W5Si3-type pentavanadium trisilicide by DFT (PBEsol) → density of states within about 0.4 eV of the Fermi level 0.762 states/eV per atom
TaNi2Al5 [I4/mmm], W substituting for Ta, 1 in 5 by HSE06 hybrid DFT → density of states within about 0.4 eV of the Fermi level 0.241 states/eV per atom
ordered W₀.₇₅Mo₀.₂₅ [P4/mmm, #123], neutral H interstitial (Hᵢ), 32-site supercell by HSE06 hybrid DFT → density of states within about 0.4 eV of the Fermi level 0.362 states/eV per atom
Ca₂PtAuN [P4/mmm, #123], N-site S (S_N), 1 of 8 replaced by HSE06 hybrid DFT → density of states within about 0.4 eV of the Fermi level 0.320 states/eV per atom
Ti₅Cu [Cmmm, #65], Cu-site Pt (Pt_Cu), 1 of 6 replaced by r²SCAN+rVV10 → density of states within about 0.4 eV of the Fermi level 1.341 states/eV per atom
PdAl6Ge2 [P31m] by MN15-L → density of states within about 0.4 eV of the Fermi level 0.305 states/eV per atom
SrRuFeGe₂ [I-4m2, #119], neutral Fe vacancy (V_Fe), 25-site supercell by DFT (PBEsol) → density of states within about 0.4 eV of the Fermi level 0.713 states/eV per atom, spin polarisation near the Fermi level -28.98 %, net spin moment of the cell 6.201 μB, largest spin moment on one atom 1.731 μB
Ca₃Mg₂Ag [P4/mmm, #123], neutral Mg antisite on the Ag site (Mg_Ag), 24-site supercell by OFR2 → density of states within about 0.4 eV of the Fermi level 0.785 states/eV per atom
NbWSe₂Te₂ [Cm, #8], Se-site Bi (Bi_Se) (site 1 of 4), x_Bi = 25% by HISS (remark: doubtful: the average over energy may be far from the value at the Fermi level itself, and can even change the other way) → density of states within about 0.4 eV of the Fermi level 0.397 states/eV per atom
ordered Sn₀.₁₂₅Ge₀.₇₅Si₀.₁₂₅ [Cm, #8], neutral Sn vacancy (V_Sn) (next to 2 Ge and 2 Si), 32-site supercell by revTPSS → density of states within about 0.4 eV of the Fermi level 0.161 states/eV per atom
Al₅S₆ [C2/m, #12] by DFT (PBEsol) → density of states within about 0.4 eV of the Fermi level 0.244 states/eV per atom
Ti8Si2CN3 [Cm] by DFT-LDA → density of states within about 0.4 eV of the Fermi level 0.478 states/eV per atom, energy of mixing from Ti4SiN2 and Ti4SiC2 in the Cmcm structure -6.797 meV/atom
La2Au2Cu3Pt [Cm] by DFT (PBEsol) → density of states within about 0.4 eV of the Fermi level 0.454 states/eV per atom, energy of mixing from LaAuCu2 and LaAuPt2 in the Cmcm structure -52.40 meV/atom
Hf4Fe4Ir2Rh2Al3In [Fmm2] by N12 → density of states within about 0.4 eV of the Fermi level 0.278 states/eV per atom, energy of mixing from Hf2Fe2IrRhAl2 and Hf2Fe2IrRhIn2 in the P-4m2 structure 7.203 meV/atom
Ta₃WMo₄ [P4/mmm, #123], neutral Ta vacancy (V_Ta) (site 1 of 2), 32-site supercell by r²SCAN-L → density of states within about 0.4 eV of the Fermi level 0.689 states/eV per atom
ordered Ba₀.₇₅Sr₀.₂₅Mg [P4/mmm, #123], neutral Ba vacancy (V_Ba) (14-fold site), 32-site supercell by HSE06 hybrid DFT → density of states within about 0.4 eV of the Fermi level 0.886 states/eV per atom
ScAgZn₂ [Fm-3m, #225], neutral Sc vacancy (V_Sc), 32-site supercell by DFT-LDA → density of states within about 0.4 eV of the Fermi level 0.459 states/eV per atom
Pd5Sn2 [C2/c], Bi substituting for Sn, 1 in 8 by r2SCAN meta-GGA → density of states within about 0.4 eV of the Fermi level 0.381 states/eV per atom
Ta2Ru [P-3m1], Hf substituting for Ta (next to 5 Ru and 3 Ta), 1 in 24 by mBEEF → density of states within about 0.4 eV of the Fermi level 0.450 states/eV per atom
ordered Ge₁.₅Si₁.₅C₂ [C2, #5], Si-site Ga (Ga_Si) (site 3 of 3), 1 of 15 replaced by r²SCAN+SOC → density of states within about 0.4 eV of the Fermi level 0.119 states/eV per atom
Hf2SnSb3 [P-4m2], neutral Sn vacancy, 24-atom cell by HSE06 hybrid DFT → density of states within about 0.4 eV of the Fermi level 0.293 states/eV per atom
Nb₁₄WRh [Cmmm, #65], neutral W antisite on the Nb site (W_Nb) (site 3 of 6), 32-site supercell by r2SCAN meta-GGA → density of states within about 0.4 eV of the Fermi level 0.998 states/eV per atom
La₃Au₂ [Fmmm, #69] by HSE06 hybrid DFT → density of states within about 0.4 eV of the Fermi level 0.879 states/eV per atom, shear modulus (Hill average) 21.09 GPa, Young's modulus (Hill average) 53.18 GPa, Poisson's ratio (Hill average) 0.261, longitudinal speed of sound in a polycrystal 2.692 km/s, transverse speed of sound in a polycrystal 1.531 km/s
CuAlGe [F-43m, #216], neutral Cu antisite on the Ge site (Cu_Ge), 24-site supercell by DFT (PBEsol) → density of states within about 0.4 eV of the Fermi level 0.288 states/eV per atom